First-principles data

1. Hf2ZrSe6, ultrathin sheet: PBE VBM depth below vacuum 5.38 eV
2. WMoTe4, sheet, +2% biaxial strain in its plane: HSE06@PBE VBM depth below vacuum 4.93 eV